Simulation summary

At the transition-state theory on HSE06-D3(BJ)//r2SCAN+rVV10 level, tricarbonyl(trimethylenemethane)ruthenium adsorbed on a full inhibitor layer of acetic acid (bound by AcOH + OH* → C2H3O2* + H2O; 0.7 per nm²) on model SiOCH: methylated a-SiO2, 2.8 Si-CH3 nm⁻², 1.4 OH nm⁻² (A = 1.45 nm² per cell) (remark: not checked against measurements; one patch of a glass that a learned potential made; the slab may have a lower form; with estimated vibrations) shows a log10 of the first-order rate constant for molecular desorption in s⁻¹ at 150 °C of 11.9 and a log10 of the first-order rate constant for molecular desorption in s⁻¹ at 250 °C of 13.0.